Computed values

Q: What does r2SCAN+rVV10 give for a cubic V3Sb(100)/rhombohedral Cs2O(0001) junction (remark: this method failed a lab check: work of separation)?
A: The ideal work of separation is 0.44 J/m2.

Task: estimate the r2SCAN+rVV10 result for an orthorhombic SrV2O6(001)/tetragonal SnO(001) junction.
Answer: ideal work of separation 0.27 J/m2, closest atomic contact across the interface 3.08 Å and interfacial dipole shift 0.35 eV

Task: estimate the r2SCAN result for Ta3Ir on amorphous HfSiO4 (remark: a learned potential made the glass; this method failed a lab check: effective work function on HfO₂).
Answer: effective work function 4.194 eV

Task: estimate the r2SCAN+rVV10 result for P6/mmm YSi2(10-11) on P4/mmm NbRu(111).
Answer: ideal work of separation 3.89 J/m2, closest atomic contact across the interface 2.34 Å and CPD -0.32 eV

Q: What does r2SCAN give for LaRh2 on InGaP2(001)?
A: The specific interfacial energy is -0.50 J/m2.

Q: What does r2SCAN give for TaCr2 on Si(001)?
A: The specific interfacial energy is 0.93 J/m2.

Q: What does r2SCAN+rVV10 with HSE06 band edges give for orthorhombic ZnO2H2(010)/hexagonal MoTe2(0001)?
A: The barrier height for holes going from ZnO2H2 to MoTe2 is -2.30 eV and the barrier height for electrons going from MoTe2 to ZnO2H2 is 1.41 eV.

Q: What does r2SCAN+rVV10 with HSE06 band edges give for orthorhombic SiSe2(110)/tetragonal Cu2CdSnS4(001)?
A: The barrier height for holes going from SiSe2 to Cu2CdSnS4 is -1.38 eV and the barrier height for electrons going from Cu2CdSnS4 to SiSe2 is 0.20 eV.